Calculated properties

Task: estimate the r2SCAN+rVV10 result for tetragonal AlInHgSe4 in I-4, #82.
Answer: volume 27.3 Å³ per atom

Q: What does r2SCAN+rVV10 give for triclinic Ba2Po3 in P-1, #2?
A: The nearest neighbours (Po–Po) is 3.23 Å and the nearest neighbours (Ba–Po) is 3.55 Å.

Q: What does r2SCAN+rVV10 give for triclinic C28H46Mn in P-1, #2?
A: The magnetisation is 0.020 T.

Task: estimate the r²SCAN result for tetragonal PdMgAs in P4/nmm, #129.
Answer: plasma frequency 4.36 eV, rms Fermi velocity 5.29 ×10⁵ m/s, resistivity times mean free path 14.1 ×10⁻¹⁶ Ω m², lowest plasma frequency 4.24 eV, highest plasma frequency 4.58 eV and resistivity times mean free path along best axis 13.2 ×10⁻¹⁶ Ω m²

Task: estimate the r²SCAN result for tetragonal AlBiO3 in I4/mcm, #140.
Answer: computed band gap 2.05 eV

Q: What does r2SCAN + SOC give for monoclinic C7H10F6O4 in C2/c, #15?
A: The valence spin splitting is 0.00 meV, the valence spin splitting coefficient α is 0.00 eV Å, the conduction spin splitting is 0.00 meV and the conduction spin splitting coefficient α is 0.00 eV Å.

Q: What does r2SCAN+rVV10 give for triclinic (C10H10N2)(C4O4) in P-1, #2?
A: The distance to the next valence band is 0.49 eV.

Task: estimate the r2SCAN+rVV10 result for Cs3IBr2 in P-3m1.
Answer: distance to the next valence band 0.00 eV

Q: What does r2SCAN+rVV10 give for BaBiAs in P21/m?
A: The interband ε2 (3 eV) is 7.1 and the interband ε2 (5 eV) is 7.3.

Task: estimate the r2SCAN+rVV10 shifted to the HSE06 gap result for Rb2NiTiS4 in P-1.
Answer: refractive index at 589 nm (perpendicular to the ab plane) 2.09, refractive index at 589 nm (at 23° from a) 2.14 and refractive index at 589 nm (at 38° from b) 2.48

Task: estimate the r²SCAN result for hexagonal GaIr3Hf3Ge2 in P-62m, #189.
Answer: elastic constant (C11) 372 GPa, elastic constant (C12) 150 GPa, elastic constant (C13) 139 GPa, elastic constant (C33) 321 GPa and elastic constant (C44) 93.9 GPa

Task: estimate the r²SCAN result for hexagonal Zn2Ni3Ca in P6/mmm, #191.
Answer: formation energy -0.25 eV per atom

Q: What does r²SCAN give for tetragonal InZn2Pd5 in I4/mmm, #139?
A: The field gradient Vzz (Zn) is -0.85 ×10²¹ V/m², the field gradient's asymmetry (Zn) is 0.00, the quadrupole coupling size (Zn) is 2.50 MHz, the highest NQR line (Zn) is 0.751 MHz, the field gradient Vzz (In) is -1.18 ×10²¹ V/m² and the field gradient's asymmetry (In) is 0.00.

Q: What does r2SCAN+rVV10 give for monoclinic PtNbSe4 in Cm, #8?
A: The states at Fermi level with spin-orbit coupling is 0.63 per eV per atom.

Task: estimate the r²SCAN result for monoclinic Ga4Cu2Y3 in C2/m, #12.
Answer: reflectance (450 nm) 40 %, reflectance (550 nm) 47 %, reflectance (633 nm) 57 % and reflectance (650 nm) 58 %

Task: estimate the r²SCAN result for tetragonal MgYLa4 in P4/mmm, #123.
Answer: interband ε2 (3 eV) 8.4 and interband ε2 (5 eV) 3.2